Computed values

| formula | space group | method | net magnetic moment μ [μB/atom] |
|---|---|---|---|
| ScCd₂SbO₆ | R3, #146 | HSE06 | 0.00 |
| AlAgCl₄ | I-42m, #121 | r2SCAN+rVV10 | 0.00 |
| TcMg₂LiN₄ | Pc, #7 | r2SCAN | 0.00 |
| Cd₂Rb | Imma, #74 | LDA | 0.00 |
| Tl2Te4Br | Cmmm | r2SCAN+rVV10 | 0.00 |
| InS | Pnma, #62 | r2SCAN | 0.00 |
| Rb2(IO3)(NO3) | Cm | r2SCAN | 0.00 |
| Ba₃Li₄Si₂N₆ | C2/m, #12 | r2SCAN | 0.00 |
| PdSe2 | P21/c | r2SCAN+rVV10 | 0.00 |
| Nb₃O₇F | Cmm2, #35 | r2SCAN | 0.00 |
| KMoO2(AsO4) | Fddd | r2SCAN | 0.00 |
| RhRu₃B₆ | P-6m2, #187 | r2SCAN | 0.00 |
| TiLi₂F₆ | P-31m, #162 | r2SCAN | 0.00 |
| KZnSb | P4/nmm | HSE06+D3 | 0.00 |
| MgCN2 | P63/mmc | r2SCAN | 0.00 |
| AlVO4 | C2/m | r2SCAN+rVV10 | 0.00 |
| TlSe-type GaInSe₂ | - | vdW-DF-cx | 0.00 |
| GaLiSiO₄ | I-4, #82 | HSE06 | 0.00 |
| BeHf₂SiTe | P-6m2, #187 | r2SCAN | 0.00 |
| CuBa₂LiAs₂ | P-6m2, #187 | PBE | 0.00 |
| Ca₂NaN | P6₃/mmc, #194 | r2SCAN | 0.00 |
| Li5Pb6 | Immm | PBE | 0.00 |
| BiNaCl₄ | P-1, #2 | r2SCAN | 0.00 |
| HBO₂ | P2₁2₁2₁, #19 | r2SCAN | 0.00 |